{"formula": "tetragonal Sr2ZnTe2F2", "sg": "P-4m2, tetragonal", "case": "biaxially strained by +3.6% in the (100) plane", "xc": "DFT-PBEsol", "lowest optical phonon at the zone centre (negative if imaginary) [cm⁻¹]": 56.63}